Computed values

Task: estimate the ωB97X-D3(BJ) result for gaseous HfCp2H2⁻ (doublet, anion of: bis(cyclopentadienyl)dihydridohafnium).
Answer: θ_H-Hf-H 89 deg